DFT results

Within r2SCAN+rVV10//rev-vdW-DF2, Co(EtCp) adsorbed on Al/Co-terminated CoAl(110) (remark: the same calculation in rev-vdW-DF2 missed its lab check; the energy of spin polarization is rev-vdW-DF2's; the slab's lower magnetic state isn't used) is found to have a formation energy (against Co(s), CH4(g) and H2(g)) of 6.85 eV.
Within rev-vdW-DF2, CCCCC adsorbed on Rh(111) is found to have a net Bader charge on the adsorbate of -0.93 e, a work function change on adsorption (one adsorbate per 1.01 nm²) of -0.15 eV and a highest harmonic wavenumber of the adsorbate of 1646 cm-1.
iPrCpH adsorbed on α-cristobalite SiO2(101) with 4.9 single silanols per nm² (coverage 0.61 per nm², intact) was studied in r2SCAN+rVV10, where its shortest nonbonded distance from adsorbate C to surface H equals 2.09 Å.
the gas-phase ion-pair formation e⁻ + ZnEt2 → ZnEt⁻ + C2H5⁺ + e⁻ was studied in r2SCAN-D4//ωB97X-D3(BJ) (remark: not checked against measurements), where its thermochemical threshold energy at 0 K equals 10.16 eV.
An O atom (bonded to 3 Ga at 1.83 to 2.05 Å) in a-In-Ga-O (cation ratio In:Ga = 1:5) (defect-free, quenched sample 2) was studied in HSE06 on r2SCAN geometries (remark: such values missed their lab check; a learned potential made the glass), where its quadrupole coupling C_Q of ¹⁷O equals 5.82 MHz.
An In atom (bonded to 6 O; 3.74 Å from the defect) at an O vacancy holding two H (charge 0; as two H on metals; the missing O was bonded to 1 In and 3 Zn; nearest metals Zn at 1.8 Å, In at 2.1 Å, Zn at 2.1 Å, Zn at 2.6 Å and Zn at 3.5 Å) in a-InGaZnO (In:Ga:Zn = 1:1:2) was studied in HSE06 on r2SCAN geometries (remark: such values missed their lab check, which had only other elements; a learned potential made the glass), where its quadrupole coupling C_Q of ¹¹⁵In equals -355 MHz.
Within rev-vdW-DF2, AlF$_{2}$* on Mo(111) is found to have a shortest bond from adsorbate Al to surface Mo of 2.69 Å, a shortest bond from adsorbate F to surface Mo of 2.21 Å and a longest Al-F bond length within the adsorbate of 1.80 Å.
interstitial C at the (8 -9 1 12)/(3 2 -5 -18) asymmetric grain boundary (64°) of hcp Ru (site ranked 89 of 106 from the most stable by a learned potential, 0.8 solute atoms per nm²) was studied in LAK + Landauer transport (remark: the same calculation in r2SCAN missed its lab check on pure metals' clean boundaries), where its specific resistance added to the clean boundary's equals 0.061 fΩ m², its specific resistance equals 0.759 fΩ m², its mean electron reflection probability (incident from the (8 -9 1 12) grain) equals 55.9 %, its mean electron reflection probability (incident from the (3 2 -5 -18) grain) equals 57.7 % and its Landauer conductance per area equals 0.7482 ×10¹⁵ S/m².
Within LAK, IrIn3 (P42/mnm) (r2SCAN structure) is found to have a ballistic conductance per area (across the (001) plane) of 0.162 ×10¹⁵ S/m², a ballistic conductance per area (across the (100) plane) of 0.139 ×10¹⁵ S/m², a ballistic conductance per area (across the (110) plane) of 0.134 ×10¹⁵ S/m², a ballistic conductance per area (across the (101) plane) of 0.144 ×10¹⁵ S/m² and a ballistic conductance per area (across the (111) plane) of 0.143 ×10¹⁵ S/m².
Within r2SCAN meta-GGA, a Zn atom (bonded to 5 O; to 4 O without the defect; 2.65 Å from the defect) at interstitial H (charge -1; as a hydroxyl; nearest metals Ga at 2.4 Å, Ga at 2.5 Å, Zn at 2.6 Å, Zn at 2.7 Å and In at 2.8 Å) in a-InGaZnO (In:Ga:Zn = 1:3:2) (remark: not checked against measurements; a learned potential made the glass; metals trap two of the electrons, and in HSE06 such forms are almost never as stable as charge +1; without the cell's charged background, about 0.2 eV higher per unit of positive charge; with the core hole its sign may differ) is found to have an initial-state Zn 1s binding-energy shift (relative to its element's mean in the defect-free film) of -0.90 eV and an initial-state Zn 1s binding-energy shift (relative to the same atom without the defect) of -0.15 eV.
Within optB88-vdW//rev-vdW-DF2, HiPr-amd adsorbed on Co(0001) (HiPr-amd: N,N'-diisopropylacetamidine) (remark: the same calculation in rev-vdW-DF2 missed its lab check on binding energies) is found to have a harmonic free energy of adsorption at 10 Pa (200 °C) of 0.04 eV, a harmonic free energy of adsorption at 10 Pa (300 °C) of 0.38 eV and a harmonic free energy of adsorption at 10 Pa (400 °C) of 0.72 eV.
Within optB88-vdW//r2SCAN+rVV10, the reaction Hf(NEtMe)4 → C12H31HfN4* + H* (by C-H scission; Hf(NEtMe)4 = tetrakis(ethylmethylamido)hafnium) at a full inhibitor layer of aniline (bound by aniline → C6H6N* + ½ H2; 2.0 per nm²) on W(110) (clean surface) (1.48 nm² cell) (remark: not checked against measurements; an unconfirmed saddle) is found to have a transition-state energy (relative to the separated reactants) of -0.70 eV, an activation barrier (from the adsorbed state) of 0.59 eV and a shift of the transition-state energy by the inhibitor (inhibited less uninhibited surface, each at its best site) of 2.02 eV.
the isolated neutral C–Xe diatomic system (lowest electronic state found, relative to the separate atoms) was studied in scalar-relativistic PBE0 (remark: not checked against measurements), where its interaction energy (0.15 Å apart) equals 10567.6 eV, its interaction energy (0.2 Å apart) equals 6124.0 eV, its interaction energy (0.25 Å apart) equals 3798.5 eV, its interaction energy (0.3 Å apart) equals 2504.8 eV, its interaction energy (0.35 Å apart) equals 1748.0 eV and its interaction energy (0.4 Å apart) equals 1270.4 eV.
The reaction OH* + PhPO3H2 → C6H6O3P* + H2O (PhPO3H2 = phenylphosphonic acid) on amorphous Al$_{2}$O$_{3}$ film surface with an areal OH density of 7.2/nm² (1.11 nm² cell, gas at 10 Pa) was studied in transition-state theory on rev-vdW-DF2//r2SCAN+rVV10 (remark: this method missed its lab check on sticking probabilities; one patch of a glass that a learned potential made; the slab has a lower form; with estimated vibrations), where its log10 of the reverse rate constant in s⁻¹ (250 °C) equals 9.7 and its log10 of the reaction probability per collision (250 °C) equals 0.0.
Within r2SCAN+rVV10, polar orthorhombic Hf$_{0.5}$Zr$_{0.5}$O$_{2}$ (space group 29) with cation-site Gd at 12.5% and compensating O vacancies on 3.12% of the O sublattice ((111) film at +2% biaxial strain, one quasi-random Hf14Zr14Gd4O62 cell) (remark: the polar phase is strongly distorted) is found to have a mean Born effective charge of Gd of 4.01 e, a mean Born effective charge of Hf of 5.18 e, a mean Born effective charge of Zr of 5.28 e and a mean Born effective charge of O of -2.62 e.
polar orthorhombic (Pca21) ZrO2 with Ti on 12.5% of the cation sites ((111) film at +2% biaxial strain, one quasi-random Zr28Ti4O64 cell, single domain, axis 1 the long one and 3 along the polarization as counted from fluorite) was studied in DFT-LDA (remark: not checked against measurements), where its elastic constant C11 equals 204 GPa, its elastic constant C22 equals 338 GPa, its elastic constant C33 equals 342 GPa, its elastic constant C23 equals 92 GPa, its elastic constant C13 equals 37 GPa and its elastic constant C12 equals 59 GPa.